Simulation summary

When Sb_B in cubic BN (defect charge of +2) is calculated with PBEsol (remark: from a small supercell, whose images affect the defect strongly), the Sb–N distance to the 4 nearest N neighbors is 1.87 angstrom and the stretching force constant between antimony and each of its 4 nearest nitrogen atoms is 32.7 eV/Å².